orthorhombic In<sub>5</sub>GaAs<sub>3</sub>Sb<sub>3</sub> (space group Pmm2, No. 25), tin atom occupying an indium lattice site (Sn<sub>In</sub>) (site 5 of 5), site fraction 1/10 by LDA (remark: doubtful: it includes the strain energy of another functional's geometry) => energy of substitution 0.73 eV
monoclinic SnGe<sub>3</sub>S<sub>4</sub>Se<sub>2</sub>Te<sub>2</sub> (space group Cm, No. 8) by rev-vdW-DF2 => ΔE<sub>f</sub> -0.17 eV/atom
(10-10)-oriented trigonal Fe<sub>2</sub>Co<sub>2</sub>PtNi surface (space group P-3m1, No. 164), thickness t = 14.0 Å by r2SCAN+rVV10 => electron work function 4.26 eV
(001)-oriented orthorhombic CsBF<sub>4</sub> surface (space group Pnma, No. 62), thickness t = 11.5 Å by HSE06 => mean nearest-neighbour distance 1.683 angstrom, geometric slab thickness excluding atomic radii 10.51 angstrom, closest atom–atom distance 1.382 angstrom
monoclinic Mg<sub>2</sub>Pd<sub>5</sub>Au<sub>5</sub> (space group C2/m, No. 12) by r2SCAN => unit cell dimension a 12.01 angstrom, cell parameter along the b axis 4.035 angstrom, c-axis lattice parameter 8.896 angstrom
TiHf5Zr3 (space group P-62m) by HSE06 => ΔE<sub>f</sub> 0.06 eV/atom
CoPtNi3Al3 (space group P4mm), (110) surface, 8.0 Å film by r2SCAN => mean nearest-neighbour distance 2.404 angstrom, geometric slab thickness excluding atomic radii 6.341 angstrom, closest atom–atom distance 2.311 angstrom
rhombohedral Zn<sub>2</sub>GeO<sub>4</sub> (space group R-3, No. 148) by HSE06 => CBM effective mass 0.32 m0
Mg2Cu3Zn (space group P63/mmc), neutral Zn-on-Cu antisite, 36-atom cell by r2SCAN+D4 => N(E) within ~0.4 eV of E<sub>F</sub> 0.317 states/eV per atom
monoclinic HfSn<sub>3</sub>S<sub>8</sub> (space group Pm, No. 6), antimony atom occupying a tin lattice site (Sb<sub>Sn</sub>) (site 2 of 3), site fraction 1/6 by HSE06+D3(BJ) (remark: doubtful: it includes the strain energy of another functional's geometry) => energy of substitution 0.86 eV
rhombohedral In<sub>7</sub>P<sub>5</sub>Sb<sub>2</sub> (space group R3m, No. 160), neutral indium vacancy (V<sub>In</sub>) (site 2 of 7), 42-atom simulation cell, with respect to the elemental phases by MACE-MPA-0 (machine-learned potential) => defect formation energy 3.10 eV
tetragonal WMoGeSi<sub>3</sub> (space group P4/mmm, No. 123), niobium atom occupying a tungsten lattice site (Nb<sub>W</sub>) (next to 2 Ge and 8 Si), site fraction 1/8 by r2SCAN => energy of substitution -0.64 eV
Pd3Pb2Te2 (space group Pmmn), neutral Pd vacancy (9-fold site), 28-atom cell, from the pure elements by HSE06 (remark: doubtful: it includes the strain energy of another functional's geometry) => defect formation energy 1.26 eV
(10-10)-oriented hexagonal Sr<sub>2</sub>Zn<sub>6</sub>Ga<sub>3</sub> surface (space group P-62m, No. 189), thickness t = 13.3 Å by HSE06 => electron work function 3.23 eV
Hf15B3CN11 (space group Cm) by PBEsol => N(E) within ~0.4 eV of E<sub>F</sub> 0.235 states/eV per atom
Ca3Cu7MgZn (space group R3m) by r2SCAN => volume 16.8 Å3/atom
rhombohedral CdZn<sub>3</sub>S<sub>3</sub>Te (space group R3m, No. 160) by GW (G0W0 from r2SCAN) => computed maximum gap around the Fermi energy 1.898 eV, computed highest occupied to lowest unoccupied eigenvalue gap 1.898 eV
antiperovskite Co<sub>3</sub>CuN, neutral copper vacancy (V<sub>Cu</sub>), calculated in a cell of 35 atoms by PBEsol+DMFT => largest persistent d-electron local moment in the paramagnet 0.876 Bohr magnetons, largest instantaneous d-shell magnetic moment 1.605 Bohr magnetons
triclinic In<sub>4</sub>AlN<sub>2</sub>As<sub>3</sub> (space group P1, No. 1), neutral arsenic vacancy (V<sub>As</sub>) (site 1 of 3), calculated in a cell of 30 atoms by SG4 => N(E) within ~0.4 eV of E<sub>F</sub> 0.158 states/eV per atom
Mn3GeSn2 (space group P6/mmm), Sb substituting for Sn, 1 in 12 by r2SCAN => N(E) within ~0.4 eV of E<sub>F</sub> 0.461 states/eV per atom, spin polarization ratio near the Fermi energy -15.45 %, total magnetization of the cell 45.52 Bohr magnetons, maximum site-projected spin moment 2.856 Bohr magnetons
(010)-oriented orthorhombic Mn<sub>2</sub>B surface (space group Fddd, No. 70), thickness t = 5.3 Å by PBEsol (remark: doubtful) => γ<sub>surf</sub> 3.82 J m⁻²
Ba2AgO4 (space group I4/mmm) by r2SCAN => ΔE<sub>f</sub> -1.77 eV/atom
Ti3Ga (space group Pm-3m), (111) surface, 6.9 Å film by r2SCAN+SOC => computed energy band gap 0.00 eV
monoclinic HfTiNbTe<sub>6</sub> (space group Cm, No. 8) by BEEF-vdW => volume 30.3 Å3/atom
tetragonal NbCuAl (space group I4mm, No. 107), neutral copper-on-niobium antisite defect (Cu<sub>Nb</sub>), 27-atom simulation cell, with respect to the elemental phases by PBEsol => defect formation energy 1.08 eV
(11-20)-oriented trigonal FeCoNi<sub>2</sub> surface (space group P-3m1, No. 164), thickness t = 7.4 Å by r2SCAN => γ<sub>surf</sub> 2.48 J m⁻²
(110)-oriented cubic LiCaCoH<sub>6</sub> surface (space group F-43m, No. 216), thickness t = 7.1 Å by r2SCAN => electron affinity 2.78 eV
hexagonal CuH (space group P6<sub>3</sub>mc, No. 186) by LDA (remark: doubtful: it includes the strain energy of another functional's geometry) => ΔE<sub>f</sub> 0.02 eV/atom; vs measured: formation enthalpy = 5.1 kcal/mol (298 K)
Y2IrIn (space group P4/mmm), (110) surface, 4.9 Å film by PBEsol => N(E) within ~0.2 eV of E<sub>F</sub> 0.623 states/eV per atom
monoclinic La<sub>3</sub>Rh<sub>18</sub>Ga<sub>2</sub>Si<sub>10</sub> (space group C2, No. 5), far configuration by SOGGA (remark: doubtful: it includes the strain energy of another functional's geometry) => defect–defect interaction energy (negative if attractive) 0.047 eV
SnGe4S2Se3 (space group R3m) by HISS => computed energy band gap 0.40 eV
monoclinic Ti<sub>4</sub>CoPt<sub>3</sub>Si<sub>4</sub> (space group Pm, No. 6), palladium atom occupying a platinum lattice site (Pd<sub>Pt</sub>) (site 2 of 3), site fraction 1/6 by LDA => N(E) within ~0.4 eV of E<sub>F</sub> 0.601 states/eV per atom